First-principles data

crystal	symmetry	functional	remark	result
ZrSi2 (zirconium disilicide)	Cmcm	PBEsol + non-self-consistent spin-orbit coupling on rescaled r2SCAN geometries	not checked against measurements	area-normalized bulk ballistic conductance G_bal/A along [100] at 300 K 0.340 ×10¹⁵ S/m²
TaC	Fm-3m	DFT-r2SCAN	not checked against measurements	area-normalized bulk ballistic conductance G_bal/A along [110] at 300 K 1.07 ×10¹⁵ S/m²
HfN	Fm-3m	PBEsol on rescaled r2SCAN geometries	not checked against measurements	area-normalized bulk ballistic conductance G_bal/A along [10-1] at 300 K 1.17 ×10¹⁵ S/m²